DFT results

crystal & symmetry & system & method & result \\
\hline
tetragonal strontium hafnate & - & H at the O position (H_O) (6-fold site), 1 out of 18 & PBEsol & substitutional energy 6.2 eV \\
YScAuAg & #216 & (110) facet, t_film = 7.4 Å & HSE06 & density of states within about 0.2 eV of the Fermi energy 0.698 states/eV per atom \\